DFT results

[LAK on r²SCAN geometries] low-density amorphous structure of InGaZnO4 at 5.24 grams per cubic centimetre, O atom (bonded to 1 Ga and 2 Zn; to 2 Ga and 1 Zn without the defect; 3.17 Å from the defect) at interstitial H (charge +1; as a hydroxyl; nearest metals In at 2.6 Å, Zn at 2.6 Å, Ga at 2.7 Å, In at 2.8 Å and Zn at 2.8 Å) (remark: such values missed their lab check; a learned potential made the glass): nuclear quadrupole coupling constant C_Q of ¹⁷O = 4.13 MHz
[HSE06 on r²SCAN geometries] amorphous In-Ga-Zn oxide (In:Ga:Zn = 1:3:2), O atom (bonded to 1 In, 1 Ga and 2 Zn at 1.89 to 2.24 Å), defect-free, quenched sample 3 (remark: such values missed their lab check; a learned potential made the glass): nuclear quadrupole coupling constant C_Q of ¹⁷O = -2.46 MHz